At the GGA-PBEsol level, Al₃AsSb₂ [P3m1] shows a transverse speed of sound in a polycrystal of 2.768 km/s and an elastic Debye temperature of 305.3 K.
According to GGA-PBEsol, CdMgS₂Te₂Zn₂ [Cm] has a transverse speed of sound in a polycrystal of 2.049 km/s and an elastic Debye temperature of 232.2 K.